wurtzite gallium mononitride, Sc–N defect pair (Sc_{Ga}–N_{i}), charge +1, spin 1, about Cs symmetry
functional: DD-PBE0 on HSE06 geometries
net spin on all the Ga atoms: 0.14 electrons
net spin on all the N atoms: 1.80 electrons
net spin on all the Sc atoms: 0.06 electrons